Calculated properties

wurtzite GaN [No. 186], hydrogen–nitrogen complex (Hᵢ–Nᵢ), total magnetic moment 1 μB for q = +1 and 0 μB for q = 0 by HISS + one-dimensional multiphonon theory with HSE06 coupling (remark: other routes probably dominate; depends on where the coupling is taken; such values missed their lab check badly, and real capture can be far faster) -> direct multiphonon electron capture cross-section at 300 K, charge state +1 3.7e-19 cm²
3C-SiC, zinc incorporated on the silicon sublattice (Zn_Si), total magnetic moment 2 μB for q = 0 and 1 μB for q = -1 by r²SCAN + one-dimensional multiphonon theory with HSE06 coupling (remark: the carrier changes its orbital on the way; from an extrapolated curve; such values missed their lab check badly, and real capture can be far faster) -> direct multiphonon electron capture cross-section at 300 K, charge state 0 1.4e-21 cm²